DFT results

According to MS-B86bl, FePt$_{2}$ (001) (I4/mmm, No. 139) (film thickness 22.6 Å) has a total magnetic moment per atom of 1.27 μB per atom. According to HISS, helvite (Be$_{3}$Mn$_{4}$Si$_{3}$O$_{12}$S) (remark: not the ground state) has a total magnetic moment per atom of 0.87 μB per atom. According to HSE06, YMnSiN (P4/nmm, No. 129) has a total magnetic moment per atom of 0.56 μB per atom. At the HISS level, the (001) surface of TiPd4Ni3Ge4 (P-42m) (12.8 Å film) shows a total magnetic moment per atom of 0.18 μB per atom. According to HSE06, a (100) film of YRh2B2C (about 8 Å thick, with Cu for the outermost Rh) has a total magnetic moment per atom of 0.05 μB per atom. According to r²SCAN, Mn$_{2}$Al$_{3}$Si$_{2}$ (010) (Cm, No. 8) (film thickness 7.5 Å) (remark: doubtful) has a total magnetic moment per atom of 0.20 μB per atom. According to r²SCAN, NaReF$_{6}$ (001) (Fm$\bar{3}$m, No. 225) (film thickness 12.6 Å) has a total magnetic moment per atom of 0.25 μB per atom. According to LDA, LiTiFePt (F$\bar{4}$3m, No. 216) has a total magnetic moment per atom of 0.02 μB per atom.